Formula  Space group  Functional  States at Fermi level with spin-orbit coupling [per eV per atom]
MnCoSn  Pmmn, #59  r2SCAN  0.37
Ba2GaSnN  P21/m  r2SCAN+rVV10  0.07
Sr4AuIn  C2/c  r2SCAN  0.84
MnPd4Cu2Te  R-3m  r2SCAN  0.35